Computed values

[r2SCAN+rVV10] bare W(110) slab, reaction Mo(NMe2)4 → C8H23MoN4* + H* (by C-H scission; Mo(NMe2)4 = tetrakis(dimethylamido)molybdenum) at a full inhibitor layer of butanethiol (bound by BuSH → C4H9S* + ½ H2; 6.1 per nm²), 1.48 nm² surface unit cell (remark: not checked against measurements; from a constrained structure, not a true saddle): apparent barrier (transition state vs. separated reactants) = 7.07 eV, activation barrier from the adsorbed state = 7.52 eV, shift of the transition-state energy by the inhibitor, inhibited less uninhibited surface, each at its best site = 11.45 eV
[rev-vdW-DF2//r2SCAN+rVV10] a-SiO2 with a surface OH coverage of 4.1 per nm², reaction [C7H5O2]* + MoO2Cl2 → Cl* + [C7H5O2]MoO2Cl at a full inhibitor layer of benzoic acid (bound by PhCOOH + OH* → C7H5O2* + H2O; 3.4 per nm²), 1.45 nm² surface unit cell (remark: not checked against measurements; one patch of a glass that a learned potential made; the slab has a lower form): ΔE_rxn (separated reactants → separated products) = 0.61 eV
[r2SCAN+rVV10] a-HfO2 with a surface OH coverage of 6.7 per nm², reaction HfCl4 → HfCl3* + Cl* at a full inhibitor layer of isopropanol (bound by iPrOH + OH* → C3H7O* + H2O; 5.0 per nm²), 1.19 nm² surface unit cell (remark: not checked against measurements; from a constrained structure, not a true saddle; one patch of a glass that a learned potential made): apparent barrier (transition state vs. separated reactants) = 0.64 eV, activation barrier from the adsorbed state = 1.09 eV, shift of the transition-state energy by the inhibitor, inhibited less uninhibited surface, each at its best site = 2.91 eV
[optB88-vdW//r2SCAN+rVV10] bare TiN(100), reaction C4H7O2* → C4H7O* + O* at a full inhibitor layer of butanoic acid (bound by nPrCOOH → C4H7O2* + ½ H2; 5.6 per nm²), 1.78 nm² cell (remark: r2SCAN+rVV10 missed its lab check on layers' densities and losses): energy barrier to reaction = 2.28 eV
[transition-state theory on optB88-vdW//r2SCAN+rVV10] bare Ru(0001) slab, reaction [C6H15O3Si]* + Ru(PhEt)(Et-chd) → [C6H15O3Si]Ru(PhEt)* + Et-chd (Ru(PhEt)(Et-chd) = (1-ethyl-1,4-cyclohexadiene)(ethylbenzene)ruthenium) at a full inhibitor layer of trimethoxy(propyl)silane (bound by Si(nPr)(OMe)3 → SiC6H15O3* + ½ H2; 1.9 per nm²), less one molecule per cell,, 1.57 nm² supercell, gas pressure 10 Pa (remark: not checked against measurements; from a constrained structure, not a true saddle; the constraint may raise the top; with estimated vibrations): log10 of net reaction events per site per second at 150 °C, disregarding competing reactions = -27.5, log10 of net reaction events per site per second at 250 °C, disregarding competing reactions = -19.9, log10 of net reaction events per site per second at 350 °C, disregarding competing reactions = -16.5
[optB88-vdW//r2SCAN+rVV10] bare Cu(111) slab, reaction [C2H5O]* + Hf(NMe2)4 → NMe2* + [C2H5O]Hf(NMe2)3 (Hf(NMe2)4 = tetrakis(dimethylamido)hafnium) at a full inhibitor layer of ethanol (bound by EtOH → C2H5O* + ½ H2; 4.7 per nm²), 1.48 nm² surface unit cell (remark: not checked against measurements; from a constrained structure, not a true saddle; the top may be a constrained point on the way into the layer): apparent barrier (transition state vs. separated reactants) = -0.17 eV